Simulation summary

r2SCAN predicts that CaMgNi2In4 intermetallic [No. 38] has a CIELAB lightness of 79, a CIELAB a* (+ red, − green) of -1, a b* (CIELAB color) of -2 and a C*ab of 2.
r2SCAN+rVV10 predicts that La8SnBi4Te3 [R-3m] has a CIELAB lightness of 66, a CIELAB a* (+ red, − green) of 1, a b* (CIELAB color) of -1 and a C*ab of 1.
r2SCAN gives ordered Mg0.5Zn0.5In [No. 123] a CIELAB lightness of 95, a CIELAB a* (+ red, − green) of 0.00, a b* (CIELAB color) of 0.00 and a C*ab of 1.
r2SCAN predicts that URh6Pb intermetallic [No. 123] has a CIELAB lightness of 82, a CIELAB a* (+ red, − green) of 2, a b* (CIELAB color) of -1 and a C*ab of 2.
r2SCAN predicts that the titanium nickel germanide Ti5Ni2Ge [No. 140] has a CIELAB lightness of 76, a CIELAB a* (+ red, − green) of 3, a b* (CIELAB color) of -3 and a C*ab of 4.
r2SCAN gives Ca3Ag8Al intermetallic [No. 160] a CIELAB lightness of 87, a CIELAB a* (+ red, − green) of 0.00, a b* (CIELAB color) of 8 and a C*ab of 8.
r2SCAN predicts that Ni2AuZn3 intermetallic [No. 123] has a CIELAB lightness of 78, a CIELAB a* (+ red, − green) of 6, a b* (CIELAB color) of 13 and a C*ab of 14.
r2SCAN predicts that Lu4NiGa12 intermetallic [No. 229] has a CIELAB lightness of 85, a CIELAB a* (+ red, − green) of -2, a b* (CIELAB color) of 0.00 and a C*ab of 2.
r2SCAN predicts that SrLa2Mg intermetallic [No. 99] has a CIELAB lightness of 84, a CIELAB a* (+ red, − green) of 0.00, a b* (CIELAB color) of 2 and a C*ab of 2.
r2SCAN predicts that PdPtCu2 intermetallic [No. 225] has a CIELAB lightness of 83, a CIELAB a* (+ red, − green) of 0.00, a b* (CIELAB color) of 4 and a C*ab of 4.
r2SCAN gives the tantalum molybdenum boride TaMo2B4 [No. 71] a CIELAB lightness of 84, a CIELAB a* (+ red, − green) of 1, a b* (CIELAB color) of 11 and a C*ab of 11.
r2SCAN gives Y4Ru2Ag intermetallic [No. 166] a CIELAB lightness of 79, a CIELAB a* (+ red, − green) of 1, a b* (CIELAB color) of 5 and a C*ab of 5.
r2SCAN gives the zirconium rhodium aluminum boride Zr2Rh5AlB2 [No. 127] a CIELAB lightness of 76, a CIELAB a* (+ red, − green) of 1, a b* (CIELAB color) of 7 and a C*ab of 7.
r2SCAN predicts that TaVMo6 intermetallic [No. 123] has a CIELAB lightness of 81, a CIELAB a* (+ red, − green) of 0.00, a b* (CIELAB color) of 0.00 and a C*ab of 0.00.
r2SCAN+rVV10 predicts that La3Sc2Se7 [C2/m] has a CIELAB lightness of 57, a CIELAB a* (+ red, − green) of -1, a b* (CIELAB color) of -9 and a C*ab of 9.
r2SCAN predicts that the platinum indium arsenide Pt3In2As [No. 63] has a CIELAB lightness of 80, a CIELAB a* (+ red, − green) of 2, a b* (CIELAB color) of 6 and a C*ab of 6.
r2SCAN predicts that Ba3Pd2Ag7 intermetallic [No. 166] has a CIELAB lightness of 77, a CIELAB a* (+ red, − green) of 1, a b* (CIELAB color) of 5 and a C*ab of 5.
r2SCAN predicts that BaCa2Ag4 intermetallic [No. 71] has a CIELAB lightness of 84, a CIELAB a* (+ red, − green) of -1, a b* (CIELAB color) of 2 and a C*ab of 2.
r2SCAN gives Ti2IrPt intermetallic [No. 123] a CIELAB lightness of 78, a CIELAB a* (+ red, − green) of 1, a b* (CIELAB color) of 0.00 and a C*ab of 1.
r2SCAN gives the manganese platinum germanide MnPt5Ge [No. 123] a CIELAB lightness of 82, a CIELAB a* (+ red, − green) of 1, a b* (CIELAB color) of 0.00 and a C*ab of 1.
r2SCAN gives the zirconium tin nitride Zr3SnN [No. 63] a CIELAB lightness of 74, a CIELAB a* (+ red, − green) of 2, a b* (CIELAB color) of 3 and a C*ab of 3.
r2SCAN predicts that the lanthanum scandium silicide La2ScSi2 [No. 127] has a CIELAB lightness of 76, a CIELAB a* (+ red, − green) of 1, a b* (CIELAB color) of 6 and a C*ab of 6.
r2SCAN gives TiMnSi [P-62m] a CIELAB lightness of 76, a CIELAB a* (+ red, − green) of 7, a b* (CIELAB color) of 2 and a C*ab of 8.
r2SCAN+rVV10 predicts that the yttrium gallium bromide YGaBr [No. 164] has a CIELAB lightness of 73, a CIELAB a* (+ red, − green) of 1, a b* (CIELAB color) of 13 and a C*ab of 13.
r2SCAN gives In5Ga2Sn2 intermetallic [No. 12] a CIELAB lightness of 92, a CIELAB a* (+ red, − green) of 0.00, a b* (CIELAB color) of 0.00 and a C*ab of 0.00.
r2SCAN predicts that La3Rh4P4 [Immm] has a CIELAB lightness of 73, a CIELAB a* (+ red, − green) of 3, a b* (CIELAB color) of 1 and a C*ab of 3.
r2SCAN gives SrNi2Ir intermetallic [No. 160] a CIELAB lightness of 79, a CIELAB a* (+ red, − green) of 1, a b* (CIELAB color) of 3 and a C*ab of 4.
r2SCAN predicts that ordered Hf0.5Ti0.5Fe2 [No. 216] has a CIELAB lightness of 83, a CIELAB a* (+ red, − green) of -4, a b* (CIELAB color) of 8 and a C*ab of 9.
r2SCAN+rVV10 gives the lanthanum platinum antimonide LaPtSb [No. 194] a CIELAB lightness of 71, a CIELAB a* (+ red, − green) of 5, a b* (CIELAB color) of -1 and a C*ab of 5.
r2SCAN gives the lanthanum copper germanide LaCuGe3 [No. 65] a CIELAB lightness of 79, a CIELAB a* (+ red, − green) of 0.00, a b* (CIELAB color) of 2 and a C*ab of 2.
r2SCAN predicts that Co2Ga2Sn [P-3m1] has a CIELAB lightness of 71, a CIELAB a* (+ red, − green) of 0.00, a b* (CIELAB color) of 2 and a C*ab of 2.
r2SCAN gives the tantalum chromium gallium carbide TaCr3Ga2C2 [No. 156] a CIELAB lightness of 77, a CIELAB a* (+ red, − green) of -1, a b* (CIELAB color) of 4 and a C*ab of 4.